Within r2SCAN + spin-orbit coupling + Boltzmann transport with a constant mean free path, tetragonal intermetallic SrAu2Al2 (space group P4/nmm, no. 129) (r2SCAN lattice parameters and atomic positions) (remark: the same calculation in r2SCAN missed its lab check; the mean Hall coefficient's sign depends on the scattering that is assumed; so anisotropic that a polycrystal's value can lie far from the mean) is found to have an ordinary weak-field Hall coefficient at 295 K (negative if electron-like) (field along a) of -0.096 ×10⁻¹⁰ m³/C, an ordinary weak-field Hall coefficient at 295 K (negative if electron-like) (field along c) of 0.507 ×10⁻¹⁰ m³/C and an ordinary weak-field Hall coefficient at 295 K (negative if electron-like) (averaged over directions) of 0.105 ×10⁻¹⁰ m³/C.
dissociative ionization of gas-phase PbOF2 by electron impact to give PbF2⁺ + O + 2e⁻ was studied in ωB97M-V//ωB97X-D3(BJ) (remark: not checked against measurements), where its thermochemical threshold energy at 0 K equals 11.87 eV.
a P4mm BaTiO3(001) slab between two IrO2-terminated SrIrO3(001) electrodes held at the same potential (17 cation planes thick, ending in BaO, cubic perovskite SrIrO3 strained to fit the film, abrupt single-domain model, at the interface that the polarization points toward) was studied in r2SCAN+rVV10 (remark: not checked against measurements), where its areal density of contacts from the film's O to the electrode's Ir equals 6.4 per nm², its shortest length of contacts from the film's O to the electrode's Ir equals 2.02 Å, its mean length of contacts from the film's O to the electrode's Ir equals 2.02 Å, its areal density of contacts from the film's Ba to the electrode's O equals 25.4 per nm², its shortest length of contacts from the film's Ba to the electrode's O equals 2.90 Å and its mean length of contacts from the film's Ba to the electrode's O equals 2.90 Å.
the gas-phase dissociative ionization e⁻ + 1,2,4,5-C6H2F4 → C6H2F3⁺ (SMILES Fc1[c]cc(F)c(F)c1) + F + 2 e⁻ (parent molecule: 1,2,4,5-tetrafluorobenzene) was studied in ωB97M-V//ωB97X-D3(BJ), where its thermochemical threshold energy at 0 K equals 14.57 eV.